Formula & Theory & Remark & Schottky barrier to the conduction band [eV] & Schottky barrier to the valence band [eV] \\
\hline
film of trigonal PtSe$_2$(0001) on monoclinic Y$_2$SiO$_5$(20$\bar{1}$) & r2SCAN+rVV10 with HSE06 band edges & this method failed a lab check: a barrier's change between two metals on one substrate & 4.08 & 2.48 \\